DFT results

Q: What does HISS give for WC-type molybdenum phosphide (under biaxial strain of +2% in the (11-20) plane, other dimensions fixed)?
A: The lowest q = 0 optical phonon frequency ν_opt (minus sign if imaginary) is 399.2 cm^-1.

Task: estimate the PBEsol result for C (Fd-3m) (+2.4% uniaxial strain along [111], other dimensions held).
Answer: lowest q = 0 optical phonon frequency ν_opt (minus sign if imaginary) 1233 cm^-1, average electronic part of the relative permittivity 5.848, direction-averaged n(0) 2.418 and birefringence Δn (n_e − n_o) 0.063
Experiment gives unstrained C (diamond, Fd-3m) an electronic permittivity of 5.76 (square of refractive index) and a refractive index of 2.417 (white light). Experiment gives unstrained C (graphite, P63/mmc) a size of the birefringence of 0.5 (single crystal).